[HSE06] zinc-blende Ge0.5Si0.5 [F-43m, #216], chromium atom occupying a germanium lattice site (Cr_Ge) (remark: unreliable, as a larger cell changes the relaxation energy greatly; this method missed its lab check on levels): mean phonon energy (hole capture at charge -1) = 27 meV